Simulation summary

According to PBEsol, SrO₃ (Aea2, #41) (shear strain of +1.5% between the [100] and [010] directions) has a static k value of 10.1.